First-principles data

Compound, Symmetry, System, Functional, Remark, Result, measured
V2Nb4TaN7, P-6m2, -, r2SCANh, doubtful, calculated widest gap near the Fermi level 0.304 eV; calculated gap between filled and empty levels 0.304 eV, -
Ba5Ta4O15, P-3m1, "As substituting for O (site 3 of 3), 1 in 15", optB88-vdW, -, calculated widest gap near the Fermi level 0.476 eV; calculated gap between filled and empty levels 0.000 eV, Ba5Ta4O15 (P-3m1): band gap = 4.06 eV (undoped)
B5SbAs4, R3m, "neutral vacancy on the boron sublattice (V_B) (site 3 of 5), 30-atom simulation cell", HSE06 hybrid DFT, -, calculated widest gap near the Fermi level 0.305 eV; calculated gap between filled and empty levels 0.000 eV, -
SbTe, P-3m1, "phosphorus at the antimony position (P_Sb) (site 2 of 3), 1 in every 24 substituted", SCAN0, doubtful, calculated widest gap near the Fermi level 0.479 eV; calculated gap between filled and empty levels 0.479 eV, -
ordered Rb0.5Na0.5MgP, P4mm, -, HSE06 hybrid DFT, -, calculated widest gap near the Fermi level 1.944 eV; calculated gap between filled and empty levels 1.944 eV, -
Rb2SiH5F, I4mm, "neutral vacancy on the hydrogen sublattice (V_H) (site 1 of 2), 36-atom simulation cell", DFT (PBEsol), -, calculated widest gap near the Fermi level 1.474 eV; calculated gap between filled and empty levels 0.830 eV, -
ordered Ga0.2Al0.8As0.8Sb0.2, F222, -, HSE06 hybrid DFT, -, calculated widest gap near the Fermi level 1.613 eV; calculated gap between filled and empty levels 1.613 eV, -
Ca6S5, C2/m, -, HSE06 hybrid DFT, -, calculated widest gap near the Fermi level 2.284 eV; calculated gap between filled and empty levels 0.938 eV, -
Zn3Cd3S4Te2, Cm, "neutral vacancy on the tellurium sublattice (V_Te) (next to 1 Cd and 3 Zn), 36-atom simulation cell", HISS+SOC, -, calculated widest gap near the Fermi level 1.755 eV; calculated gap between filled and empty levels 1.755 eV, -
ordered Ga0.8Al0.2As, I-4m2, "neutral antisite gallium on the aluminum sublattice (Ga_Al), 50-atom simulation cell", HSE06@PBE, -, calculated widest gap near the Fermi level 1.411 eV; calculated gap between filled and empty levels 1.411 eV, "Ga0.8Al0.2As (alloy, F-43m): band gap = 1.7 eV (film, host layers of quantum well solar cell)"
ZnLiCl3, -, 2D slab, HISS, -, calculated widest gap near the Fermi level 7.011 eV; calculated gap between filled and empty levels 7.011 eV, -
SnV3O8, P1, "chromium at the vanadium position (Cr_V) (site 3 of 3), 1 in every 9 substituted", HSE06 hybrid DFT, -, calculated widest gap near the Fermi level 2.187 eV; calculated gap between filled and empty levels 2.187 eV; net spin moment of the cell 10 μB; largest spin moment on one atom 2.558 μB, -
CdIn2S2Se2, C2, "Pb substituting for In (site 1 of 2), 1 in 10", r2SCAN+rVV10, doubtful, calculated widest gap near the Fermi level 0.618 eV, undoped CdIn2S2Se2 (phase not stated): band gap = 1.95 eV (298 K)
In5Ga2P5As2, Cm, -, HSE06 hybrid DFT, -, calculated widest gap near the Fermi level 0.905 eV; calculated gap between filled and empty levels 0.905 eV, -
PtAg3F7, Cm, "neutral vacancy on the fluorine sublattice (V_F) (site 2 of 5), 33-atom simulation cell", DD-r2SCANH, doubtful, calculated widest gap near the Fermi level 2.767 eV, -
Zn3SSeTe, Imm2, "iodine at the selenium position (I_Se), 1 in every 5 substituted", r2SCAN meta-GGA, -, calculated widest gap near the Fermi level 1.550 eV; calculated gap between filled and empty levels 0.000 eV, -